Simulation summary

* bare, unpassivated (100) TiN, surface Ti atom (bonded to 5 N, and to O of the adsorbate; 0.1 Å below the adsorbate-free surface's top heavy atom) beside intact adsorbed H2O, surface concentration Γ = 0.86 nm⁻²: PBEsol ΔSCF on r2SCAN+rVV10 geometries (remark: its lab check passed, but had no case like this) Ti 2p3/2 CLS relative to the substrate component 0.11 eV